Relaxed structures from a DFT study of these cases:
- MoCl5 adsorbed on a full inhibitor layer of (dimethylamino)trimethylsilane (bound by SiMe3(NMe2) → SiC5H14N* + ½ H2; 2.0 per nm²) on bare Rh(111)
- the reaction MoCl5 → MoCl4* + Cl* at a full inhibitor layer of (dimethylamino)trimethylsilane (bound by SiMe3(NMe2) → SiC5H14N* + ½ H2; 2.0 per nm²) on bare Rh(111)
- MoCl5 adsorbed on a full inhibitor layer of (dimethylamino)trimethylsilane (bound by SiMe3(NMe2) → SiC5H14N* + ½ H2; 2.0 per nm²), less one molecule per cell, on bare Rh(111)
- the reaction MoCl5 → MoCl4* + Cl* at a full inhibitor layer of (dimethylamino)trimethylsilane (bound by SiMe3(NMe2) → SiC5H14N* + ½ H2; 2.0 per nm²), less one molecule per cell, on bare Rh(111)

They can include metastable forms and reference structures, such as a clean host or a free molecule. Learned potentials proposed many of the starting structures, and made any amorphous part.

A slab (C10Cl5H28MoN2Rh64Si2, net moment 7 μB), relaxed in r2SCAN+rVV10 with the first 32 atoms held:
112
Lattice="10.7142 0 0 -5.3571 9.2788 0 0 0 25" pbc="T T F"
Rh 0 1.546 6
Rh 2.679 1.546 6
Rh 5.357 1.546 6
Rh 8.036 1.546 6
Rh -1.339 3.866 6
Rh 1.339 3.866 6
Rh 4.018 3.866 6
Rh 6.696 3.866 6
Rh -2.679 6.186 6
Rh 0 6.186 6
Rh 2.679 6.186 6
Rh 5.357 6.186 6
Rh -4.018 8.506 6
Rh -1.339 8.506 6
Rh 1.339 8.506 6
Rh 4.018 8.506 6
Rh 1.339 0.773 8.187
Rh 4.018 0.773 8.187
Rh 6.696 0.773 8.187
Rh 9.375 0.773 8.187
Rh 0 3.093 8.187
Rh 2.679 3.093 8.187
Rh 5.357 3.093 8.187
Rh 8.036 3.093 8.187
Rh -1.339 5.413 8.187
Rh 1.339 5.413 8.187
Rh 4.018 5.413 8.187
Rh 6.696 5.413 8.187
Rh -2.679 7.732 8.187
Rh 0 7.732 8.187
Rh 2.679 7.732 8.187
Rh 5.357 7.732 8.187
Rh 5.352 0.023 10.324
Rh 8.04 0.003 10.337
Rh 1.332 2.319 10.33
Rh -0.005 4.636 10.34
Rh 5.357 4.639 10.327
Rh -1.343 6.967 10.338
Rh 1.34 6.968 10.329
Rh 6.683 6.958 10.323
Rh 10.712 0.001 10.387
Rh 4.016 2.327 10.382
Rh 6.689 2.311 10.355
Rh 9.367 2.331 10.357
Rh -2.674 4.632 10.357
Rh 2.688 4.644 10.368
Rh 4.001 6.973 10.367
Rh -2.692 9.275 10.366
Rh -0.018 6.176 12.444
Rh 0.007 1.596 12.544
Rh 2.648 1.565 12.497
Rh 8.035 1.566 12.468
Rh 1.331 3.881 12.461
Rh 6.694 3.853 12.48
Rh -2.687 6.173 12.467
Rh 5.374 6.158 12.492
Rh -3.997 8.469 12.539
Rh -1.331 8.504 12.513
Rh 1.318 8.523 12.479
Rh 4.048 3.834 12.561
Rh 2.661 6.187 12.575
Rh 4.014 8.534 12.598
Rh 5.337 1.502 12.678
Rh -1.337 3.888 12.673
C 5.207 0.166 14.303
H -1.004 8.644 14.326
C 0.796 1.882 14.444
H 1.85 2.249 14.444
H 0.789 8.83 14.438
Mo 4.325 6.74 14.66
H 0.829 0.865 14.84
H 7.216 4.113 14.772
Cl 1.955 6.348 14.804
Cl -4.069 7.684 14.831
N -1.392 3.979 14.875
Cl 4.433 4.244 14.858
H -2.132 5.956 14.871
Cl 3.646 9.06 14.861
H 7.84 2.456 14.994
H -0.375 5.84 15.11
C 7.984 3.501 15.268
C -1.331 5.38 15.342
Si -0.092 2.94 15.696
H 2.381 0.414 16.147
H 3.011 2.075 16.137
Si 4.887 0.518 16.189
H 2.024 4.245 16.164
H 7.841 3.617 16.347
H -1.492 5.423 16.426
C 3.156 1.072 16.536
H 5.829 2.775 16.574
C 1.115 3.966 16.688
H 8.96 1.341 16.826
H 7.055 1.536 16.922
H 1.885 8.407 16.895
C 5.998 1.777 16.975
Cl 4.538 6.606 17.029
N -0.22 8.285 17.014
C -0.893 1.951 17.07
H 0.673 4.871 17.107
H -2.235 7.768 17.377
H -0.12 1.276 17.451
H 1.402 3.332 17.532
C 1.106 8.014 17.55
H 3.041 1.13 17.623
H 1.281 6.937 17.637
H -1.164 2.626 17.888
C -1.26 7.731 17.864
H 5.721 1.794 18.035
H -1.036 6.683 18.089
H 1.249 8.456 18.549
H -1.339 8.252 18.832

A slab (C10Cl5H28MoN2Rh64Si2, net moment 7 μB), relaxed in r2SCAN+rVV10 with the first 32 atoms held:
112
Lattice="10.7142 0 0 -5.3571 9.2788 0 0 0 25" pbc="T T F"
Rh 0 1.546 6
Rh 2.679 1.546 6
Rh 5.357 1.546 6
Rh 8.036 1.546 6
Rh -1.339 3.866 6
Rh 1.339 3.866 6
Rh 4.018 3.866 6
Rh 6.696 3.866 6
Rh -2.679 6.186 6
Rh 0 6.186 6
Rh 2.679 6.186 6
Rh 5.357 6.186 6
Rh -4.018 8.506 6
Rh -1.339 8.506 6
Rh 1.339 8.506 6
Rh 4.018 8.506 6
Rh 1.339 0.773 8.187
Rh 4.018 0.773 8.187
Rh 6.696 0.773 8.187
Rh 9.375 0.773 8.187
Rh 0 3.093 8.187
Rh 2.679 3.093 8.187
Rh 5.357 3.093 8.187
Rh 8.036 3.093 8.187
Rh -1.339 5.413 8.187
Rh 1.339 5.413 8.187
Rh 4.018 5.413 8.187
Rh 6.696 5.413 8.187
Rh -2.679 7.732 8.187
Rh 0 7.732 8.187
Rh 2.679 7.732 8.187
Rh 5.357 7.732 8.187
Rh 5.351 0.025 10.326
Rh 1.337 2.327 10.33
Rh 9.368 2.327 10.349
Rh -0.005 4.635 10.341
Rh 5.351 4.643 10.326
Rh -1.337 6.964 10.336
Rh 1.342 6.957 10.336
Rh 6.693 6.955 10.322
Rh 2.672 9.276 10.332
Rh 2.669 0.002 10.376
Rh 4.017 2.331 10.378
Rh 6.686 2.314 10.356
Rh 2.683 4.639 10.388
Rh 8.039 4.628 10.357
Rh 3.998 6.969 10.368
Rh 5.354 9.268 10.364
Rh -0.008 6.162 12.443
Rh -0.025 1.548 12.46
Rh 2.638 1.559 12.511
Rh 8.027 1.565 12.465
Rh 1.317 3.838 12.536
Rh 4.079 3.85 12.546
Rh 6.699 3.859 12.483
Rh -2.68 6.173 12.464
Rh 5.389 6.184 12.49
Rh -3.994 8.492 12.548
Rh -1.334 8.502 12.51
Rh 1.312 8.513 12.479
Rh 2.66 6.176 12.604
Rh 4.007 8.525 12.586
Rh 5.342 1.497 12.687
Rh -1.332 3.869 12.661
C 5.23 0.126 14.289
H -1.021 8.656 14.337
C 1.595 3.044 14.426
H 0.786 8.743 14.413
H 1.769 1.939 14.461
H -2.338 5.878 14.696
Mo 4.388 6.841 14.665
H 2.501 3.517 14.806
N -1.276 4.057 14.847
Cl 4.78 4.372 14.825
Cl 3.507 9.105 14.82
H -0.569 6.078 14.885
Cl 2.073 6.252 14.876
Cl -4.095 7.959 14.859
H 7.345 3.866 14.969
H 8.239 2.341 15.137
C -1.435 5.486 15.187
C 8.24 3.398 15.388
Si 0.23 3.342 15.663
H 0.057 0.853 16.039
H 2.496 0.643 16.098
Si 5.005 0.521 16.179
H 3.267 2.234 16.24
H -1.585 5.612 16.264
H 6.1 2.712 16.459
H 8.202 3.516 16.478
C 3.318 1.192 16.553
C -0.111 1.765 16.603
H 7.26 1.404 16.803
H 0.628 5.563 16.842
C 6.224 1.721 16.89
Cl 4.61 6.737 17.037
H 9.615 1.711 17.062
C 0.677 4.503 17.061
N -0.15 8.306 17.056
H 1.964 8.351 17.089
H -2.198 7.837 17.274
H 0.618 1.782 17.419
H 1.699 4.277 17.382
H 3.181 1.163 17.638
C 1.125 8.097 17.736
C -1.262 7.778 17.832
H 0.015 4.291 17.908
H 5.989 1.794 17.957
H 1.246 7.049 18.016
H -1.082 6.726 18.079
H 1.209 8.693 18.659
H -1.402 8.31 18.786

A slab (C10H28N2Rh64Si2, net moment 3.5 μB), relaxed in r2SCAN+rVV10 with the first 32 atoms held:
106
Lattice="10.7142 0 0 -5.3571 9.2788 0 0 0 25" pbc="T T F"
Rh 0 1.546 6
Rh 2.679 1.546 6
Rh 5.357 1.546 6
Rh 8.036 1.546 6
Rh -1.339 3.866 6
Rh 1.339 3.866 6
Rh 4.018 3.866 6
Rh 6.696 3.866 6
Rh -2.679 6.186 6
Rh 0 6.186 6
Rh 2.679 6.186 6
Rh 5.357 6.186 6
Rh -4.018 8.506 6
Rh -1.339 8.506 6
Rh 1.339 8.506 6
Rh 4.018 8.506 6
Rh 1.339 0.773 8.187
Rh 4.018 0.773 8.187
Rh 6.696 0.773 8.187
Rh 9.375 0.773 8.187
Rh 0 3.093 8.187
Rh 2.679 3.093 8.187
Rh 5.357 3.093 8.187
Rh 8.036 3.093 8.187
Rh -1.339 5.413 8.187
Rh 1.339 5.413 8.187
Rh 4.018 5.413 8.187
Rh 6.696 5.413 8.187
Rh -2.679 7.732 8.187
Rh 0 7.732 8.187
Rh 2.679 7.732 8.187
Rh 5.357 7.732 8.187
Rh 5.353 0.013 10.324
Rh 1.34 2.331 10.332
Rh 4.017 2.314 10.344
Rh 6.687 2.314 10.349
Rh 5.349 4.636 10.336
Rh -1.343 6.958 10.347
Rh 1.335 6.961 10.346
Rh 4.007 6.959 10.337
Rh 6.69 6.956 10.334
Rh 8.03 0.001 10.35
Rh 10.705 0.013 10.36
Rh -1.344 2.33 10.368
Rh -0.012 4.632 10.362
Rh 2.667 4.636 10.354
Rh 8.038 4.629 10.358
Rh -2.677 9.277 10.351
Rh 0.016 1.527 12.522
Rh 2.668 1.542 12.483
Rh 8.039 1.546 12.478
Rh 4.026 3.869 12.491
Rh 6.658 3.861 12.484
Rh -2.71 6.195 12.482
Rh 0 6.171 12.471
Rh 2.684 6.175 12.493
Rh 5.342 6.187 12.497
Rh -4.038 8.484 12.495
Rh -1.351 8.494 12.521
Rh 1.353 8.5 12.535
Rh 4.017 8.493 12.503
Rh 5.344 1.527 12.617
Rh 1.333 3.851 12.574
Rh -1.389 3.901 12.658
C 5.277 0.117 14.176
H -0.91 8.575 14.297
C 1.118 2.809 14.379
H 0.869 8.803 14.4
H 0.48 1.877 14.463
H 2.089 2.502 14.788
H 7.594 2.624 14.84
H 0.583 6.378 14.768
N -1.488 3.963 14.885
H 7.417 5.05 15.014
H -1.836 6.053 15.005
H 9.157 1.855 15.149
H 4.088 3.198 15.242
H 2.488 0.341 15.399
C 8.552 2.738 15.363
C -2.266 5.12 15.377
Si 0.226 3.993 15.488
C 0.828 5.749 15.635
H 7.625 0.027 15.713
H 5.774 3.246 15.716
H 1.92 5.747 15.709
Si 4.852 0.905 15.857
C 4.817 2.777 15.943
C 3.127 0.304 16.288
H 8.363 2.796 16.442
H -2.28 5.139 16.477
H 0.422 6.232 16.531
H -2.204 8.541 16.62
C 2.003 9.221 16.769
N 5.953 0.193 16.993
H 4.524 3.074 16.958
H 2.647 0.903 17.066
H 2.274 8.207 17.094
C 0.229 3.312 17.242
H 7.998 0.643 17.331
H 0.024 2.241 17.282
H 1.224 3.475 17.666
H -0.485 3.823 17.894
C 5.62 0.15 18.402
H 4.551 0.295 18.554
H 0.532 8.456 18.835
H 6.153 0.92 18.98

A slab (C10Cl5H28MoN2Rh64Si2, net moment 7.6 μB), relaxed in r2SCAN+rVV10 with the first 32 atoms held:
112
Lattice="10.7142 0 0 -5.3571 9.2788 0 0 0 25" pbc="T T F"
Rh 0 1.546 6
Rh 2.679 1.546 6
Rh 5.357 1.546 6
Rh 8.036 1.546 6
Rh -1.339 3.866 6
Rh 1.339 3.866 6
Rh 4.018 3.866 6
Rh 6.696 3.866 6
Rh -2.679 6.186 6
Rh 0 6.186 6
Rh 2.679 6.186 6
Rh 5.357 6.186 6
Rh -4.018 8.506 6
Rh -1.339 8.506 6
Rh 1.339 8.506 6
Rh 4.018 8.506 6
Rh 1.339 0.773 8.187
Rh 4.018 0.773 8.187
Rh 6.696 0.773 8.187
Rh 9.375 0.773 8.187
Rh 0 3.093 8.187
Rh 2.679 3.093 8.187
Rh 5.357 3.093 8.187
Rh 8.036 3.093 8.187
Rh -1.339 5.413 8.187
Rh 1.339 5.413 8.187
Rh 4.018 5.413 8.187
Rh 6.696 5.413 8.187
Rh -2.679 7.732 8.187
Rh 0 7.732 8.187
Rh 2.679 7.732 8.187
Rh 5.357 7.732 8.187
Rh 8.034 0.004 10.34
Rh 1.331 2.314 10.319
Rh -0.006 4.635 10.324
Rh 5.359 4.644 10.326
Rh -1.348 6.961 10.322
Rh 1.352 6.967 10.337
Rh 6.683 6.956 10.33
Rh 5.362 0.038 10.352
Rh 4.019 2.318 10.355
Rh 6.691 2.313 10.355
Rh 9.366 2.33 10.359
Rh 2.695 4.639 10.357
Rh 8.029 4.619 10.388
Rh 4.014 6.978 10.357
Rh -5.351 9.276 10.388
Rh -2.673 9.277 10.364
Rh 1.333 3.891 12.446
Rh -0.005 6.164 12.434
Rh 2.632 1.558 12.514
Rh 8.065 1.562 12.48
Rh 3.982 3.877 12.473
Rh 6.711 3.863 12.509
Rh -2.661 6.165 12.463
Rh 2.641 6.189 12.521
Rh -3.981 8.484 12.531
Rh -1.328 8.479 12.491
Rh 1.347 8.501 12.501
Rh 0.013 1.601 12.552
Rh 5.391 6.158 12.588
Rh 4.027 8.558 12.598
Rh -1.31 3.891 12.69
Rh 5.348 1.434 12.792
H -0.928 8.445 14.329
C -0.074 9.225 14.324
C 0.974 1.866 14.384
H 2.056 2.188 14.385
Cl 5.203 3.25 14.386
H 0.865 8.586 14.429
Mo 4.856 6.911 14.65
H 0.967 0.862 14.81
N -1.094 4.08 14.91
H 0.126 5.828 14.867
H -1.637 6.117 14.882
Cl 2.604 6.105 14.875
Cl -3.667 7.908 14.915
Cl 3.79 9.046 14.927
H 7.564 4.491 15.056
H 7.983 2.77 15.156
C -0.832 5.489 15.269
C 8.281 3.772 15.454
Si 0.163 2.952 15.666
H 3.397 2.167 16.136
Si 5.051 0.37 16.198
H 2.382 4.063 16.175
H 2.553 0.625 16.328
H 7.373 1.195 16.423
H -0.809 5.617 16.355
H 8.268 3.85 16.547
C 3.44 1.188 16.605
Cl 5.37 5.739 16.622
H 6.218 2.499 16.725
C 1.444 3.862 16.681
H 9.136 1.462 16.843
C 6.415 1.439 16.872
C -0.644 1.967 17.04
H 1.862 8.027 16.952
H 1.08 4.803 17.09
N -0.241 8.141 17.066
H 0.088 1.211 17.344
H -2.303 7.884 17.422
H 1.656 3.205 17.528
C 1.043 7.732 17.611
H 3.424 1.344 17.689
H 1.089 6.645 17.719
H 6.495 1.257 17.948
H -0.79 2.634 17.896
C -1.343 7.714 17.909
H -1.27 6.64 18.117
H 1.23 8.167 18.606
H -1.352 8.227 18.884

A slab (C5Cl5H14MoNRh64Si, net moment 6.1 μB), relaxed in r2SCAN+rVV10 with the first 32 atoms held:
91
Lattice="10.7142 0 0 -5.3571 9.2788 0 0 0 25" pbc="T T F"
Rh 0 1.546 6
Rh 2.679 1.546 6
Rh 5.357 1.546 6
Rh 8.036 1.546 6
Rh -1.339 3.866 6
Rh 1.339 3.866 6
Rh 4.018 3.866 6
Rh 6.696 3.866 6
Rh -2.679 6.186 6
Rh 0 6.186 6
Rh 2.679 6.186 6
Rh 5.357 6.186 6
Rh -4.018 8.506 6
Rh -1.339 8.506 6
Rh 1.339 8.506 6
Rh 4.018 8.506 6
Rh 1.339 0.773 8.187
Rh 4.018 0.773 8.187
Rh 6.696 0.773 8.187
Rh 9.375 0.773 8.187
Rh 0 3.093 8.187
Rh 2.679 3.093 8.187
Rh 5.357 3.093 8.187
Rh 8.036 3.093 8.187
Rh -1.339 5.413 8.187
Rh 1.339 5.413 8.187
Rh 4.018 5.413 8.187
Rh 6.696 5.413 8.187
Rh -2.679 7.732 8.187
Rh 0 7.732 8.187
Rh 2.679 7.732 8.187
Rh 5.357 7.732 8.187
Rh 2.675 0.002 10.338
Rh 5.364 0 10.333
Rh 1.319 2.324 10.337
Rh 6.7 2.325 10.329
Rh 2.681 4.636 10.33
Rh -1.333 6.949 10.343
Rh -4.021 6.967 10.34
Rh 1.348 6.956 10.321
Rh 10.702 0.012 10.371
Rh -1.34 2.329 10.358
Rh 4.005 2.336 10.36
Rh -2.668 4.636 10.353
Rh -0.011 4.641 10.391
Rh 5.359 4.666 10.372
Rh 4.028 6.979 10.367
Rh 2.675 9.277 10.356
Rh 2.676 1.548 12.502
Rh 5.346 1.54 12.473
Rh 8.018 1.562 12.461
Rh 4.031 3.842 12.543
Rh 1.338 3.877 12.476
Rh 6.703 3.861 12.476
Rh 2.673 6.146 12.479
Rh -2.655 6.192 12.476
Rh 0.035 6.19 12.534
Rh -3.989 8.506 12.48
Rh -1.358 8.522 12.473
Rh 1.3 8.52 12.512
Rh 0.031 1.579 12.576
Rh 5.389 6.194 12.621
Rh 3.997 8.545 12.609
Rh -1.348 3.861 12.699
C 0.794 1.707 14.519
H 1.837 2.089 14.588
Cl 1.013 7.304 14.634
H 6.996 3.685 14.728
Mo 3.601 6.685 14.661
H 0.805 0.683 14.908
H 7.767 2.075 14.876
N -1.599 3.737 14.882
Cl 3.919 4.193 14.86
H -2.484 5.649 14.927
Cl 5.993 6.743 14.888
Cl 3.681 9.059 14.883
C 7.812 3.115 15.205
H -0.745 5.645 15.264
C -1.673 5.113 15.427
H 1.353 4.793 15.573
Si -0.18 2.833 15.67
H 7.626 3.149 16.285
C 0.959 4.129 16.339
H -1.899 5.089 16.501
H 1.821 3.629 16.789
H 9.035 1.264 17.023
Cl 3.277 6.565 16.993
H 0.495 4.743 17.112
C -0.852 1.952 17.178
H -0.03 1.379 17.616
H -1.156 2.695 17.922

A slab (C5Cl5H14MoNRh64Si, net moment 7.5 μB), relaxed in r2SCAN+rVV10 with the first 32 atoms held:
91
Lattice="10.7142 0 0 -5.3571 9.2788 0 0 0 25" pbc="T T F"
Rh 0 1.546 6
Rh 2.679 1.546 6
Rh 5.357 1.546 6
Rh 8.036 1.546 6
Rh -1.339 3.866 6
Rh 1.339 3.866 6
Rh 4.018 3.866 6
Rh 6.696 3.866 6
Rh -2.679 6.186 6
Rh 0 6.186 6
Rh 2.679 6.186 6
Rh 5.357 6.186 6
Rh -4.018 8.506 6
Rh -1.339 8.506 6
Rh 1.339 8.506 6
Rh 4.018 8.506 6
Rh 1.339 0.773 8.187
Rh 4.018 0.773 8.187
Rh 6.696 0.773 8.187
Rh 9.375 0.773 8.187
Rh 0 3.093 8.187
Rh 2.679 3.093 8.187
Rh 5.357 3.093 8.187
Rh 8.036 3.093 8.187
Rh -1.339 5.413 8.187
Rh 1.339 5.413 8.187
Rh 4.018 5.413 8.187
Rh 6.696 5.413 8.187
Rh -2.679 7.732 8.187
Rh 0 7.732 8.187
Rh 2.679 7.732 8.187
Rh 5.357 7.732 8.187
Rh -2.671 4.632 10.346
Rh 2.672 4.635 10.347
Rh 5.348 4.652 10.342
Rh 1.35 6.956 10.343
Rh 4.017 6.96 10.318
Rh 6.686 6.964 10.325
Rh 0.008 9.273 10.35
Rh 2.69 9.269 10.34
Rh -0.004 0.007 10.36
Rh 2.652 0 10.36
Rh -1.336 2.322 10.374
Rh 1.337 2.31 10.383
Rh 4.001 2.338 10.367
Rh 6.682 2.304 10.359
Rh -0.006 4.628 10.355
Rh -1.337 6.981 10.351
Rh 8.031 1.546 12.471
Rh 2.635 1.564 12.519
Rh 5.377 1.562 12.508
Rh 1.32 3.873 12.501
Rh 6.703 3.863 12.467
Rh -2.67 6.178 12.452
Rh -0.009 6.178 12.47
Rh 5.368 6.176 12.496
Rh -4.021 8.483 12.537
Rh -1.343 8.475 12.508
Rh 1.338 8.505 12.537
Rh -0.034 1.544 12.62
Rh 4.029 3.879 12.556
Rh 2.628 6.157 12.575
Rh 4.008 8.52 12.557
Rh -1.355 3.882 12.678
Cl 3.973 0.779 14.383
Mo 3.758 6.993 14.52
C -0.153 1.384 14.688
H 7.051 4.12 14.731
Cl 6.203 7.462 14.712
H 1.559 4.426 14.755
Cl 4.377 4.582 14.799
Cl 1.734 8.345 14.847
H 9.726 0.721 14.948
N -1.548 4.018 14.86
H -2.212 6.03 14.929
H 0.762 0.873 15.007
H 7.703 2.485 15.047
H -0.444 5.83 15.007
C 7.825 3.549 15.266
C -1.401 5.413 15.331
Si -0.275 2.955 15.629
C 1.302 3.919 15.698
H 2.127 3.237 15.918
H 7.661 3.717 16.337
H -1.455 5.458 16.427
H 1.293 4.693 16.471
Cl 3.692 7.007 16.872
H 9.027 1.934 17.428
C -0.82 2.595 17.383
H 0.002 2.08 17.887
H -1.038 3.496 17.962
